DFT results

According to PBE, C7Si5 in P3m1 has a ΔHf of 0.43 eV per atom.
At the SevenNet-l3i5+D3(BJ) (machine-learned potential) level, As2Te2S in R3m shows a ΔHf of -0.05 eV per atom.
According to PBEsol, HfMoCN in P3m1 has a ΔHf of -0.75 eV per atom.
At the PET-OMAD-S (machine-learned potential) level, intermetallic CaAgIn10 in P6/mmm shows a ΔHf of 0.11 eV per atom.
At the r2SCAN level, PtRhCo2 in R-3m (remark: doubtful: it includes the strain energy of another functional's geometry) shows a ΔHf of 0.00 eV per atom.
At the MACE-MPA-0 (machine-learned potential) level, strontium zirconium ruthenium oxide (Sr2ZrRuO6) in P4/mcc shows a ΔHf of -2.65 eV per atom.
At the LDA level, intermetallic PdAg2Sn in Fm-3m (remark: doubtful: it includes the strain energy of another functional's geometry) shows a ΔHf of -0.08 eV per atom.
At the PBE level, intermetallic LaAuAl3 in I4mm shows a ΔHf of -0.67 eV per atom.